Computed values

Compound & Space group & Case & Functional & Remark & Surface energy per unit area [J/m^2] \\
\hline
MnP-type NiSi (001) & #62 & slab thickness = 11.2 Å & PET-OMat-S (machine-learned potential) & - & 1.81 \\
Cu2Sb & P4/nmm & (001) surface, 6.2 Å film & DFT-PBE & - & 0.40 \\
clausthalite (PbSe) & - & (110) facet, slab thickness = 13.2 Å & DFT-PBE & - & 0.29 \\
MgLa2TiO6 & P21/c & (010) surface, 11.1 Å film & DFT (LDA) & doubtful: it includes the strain energy of another functional's geometry & 1.43 \\
Zr$_2$CS MAX phase (11-20) & - & slab thickness = 5.1 Å & DFT (LDA) & doubtful: it includes the strain energy of another functional's geometry & 2.63 \\
cubic CdSe (110) & #216 & slab thickness = 12.9 Å & PBE+D3(BJ) & doubtful: it includes the strain energy of another functional's geometry & 0.46 \\
ordered Ga$_{0.5}$Al$_{0.5}$N (11-20) & #156 & slab thickness = 4.7 Å & MACE-MPA-0+D3(BJ) (machine-learned potential) & - & 2.31 \\
alpha-cristobalite-like CO$_2$ (100) & - & slab thickness = 6.0 Å & DFT (LDA) & doubtful: it includes the strain energy of another functional's geometry & 0.50 \\
marcasite FeTe2 & Pnnm & (010) surface, 15.4 Å film & PET-OMat-S (machine-learned potential) & - & 0.67 \\
Si$_2$CGe (11-20) & #160 & slab thickness = 10.1 Å & DFT-PBEsol & - & 0.54 \\
ordered Zr$_{0.5}$Ti$_{0.5}$Si (010) & #11 & slab thickness = 7.4 Å & DFT (LDA) & doubtful: it includes the strain energy of another functional's geometry & 2.18 \\
TiTaGe$_2$Si$_2$ (110) & #22 & slab thickness = 8.4 Å & PET-OMat-S (machine-learned potential) & - & 1.98 \\